Simulation summary

Mn2FeO6 in P1 (element: Fe) was studied in PBEsol+U+V, where its average Hubbard interaction ⟨U⟩ by the linear-response (LR) method equals 7.70 eV, its mean extended Hubbard parameter V for metal–ligand pairs (linear response) equals 1.57 eV and its d-orbital contribution to the valence band maximum from PBEsol+U+V equals 9 %.
Within r2SCAN+rVV10, UTi₂O₆ in C2/m (remark: the magnetic order is undecided) is found to have a maximum local magnetic moment of 1.65 μ_B, a saturation magnetization of 0.21 T and a FM stabilisation energy against the most favourable competing order of 0.0 meV per magnetic atom.